First-principles data

Calculations on Mn2Ga3 [P-3m1, #164] with r²SCAN yield a density of 6.61 g cm⁻³, a ΔE vs. competing phases of 53 meV per atom, an atomisation energy per atom of 3.14 eV atom⁻¹ and a N(EF) of 0.33 per eV per atom.
With r2SCAN+rVV10, we obtain for HgBeS2 [I-42d, #122] a density of 5.98 g cm⁻³, a ΔE vs. competing phases of 41 meV per atom and an atomisation energy per atom of 3.38 eV atom⁻¹.